{"compound": "CoCu3", "space_group": "Cmmm", "method": "SevenNet-l3i5 (machine-learned potential)", "lowest optical phonon at the zone centre (negative if imaginary) [cm⁻¹]": -66.47}
{"compound": "PtCoSi", "space_group": "F-43m", "method": "PET-OMat-S (machine-learned potential)", "lowest optical phonon at the zone centre (negative if imaginary) [cm⁻¹]": 214.2}
{"compound": "N3Sc2Y", "space_group": "I4/mmm", "method": "DFT-PBEsol", "remark": "doubtful: two programs disagree under PBEsol", "lowest optical phonon at the zone centre (negative if imaginary) [cm⁻¹]": 88.46}
{"compound": "GeSn", "space_group": "P63mc", "method": "GFN1-xTB (tight binding)", "lowest optical phonon at the zone centre (negative if imaginary) [cm⁻¹]": 27.27}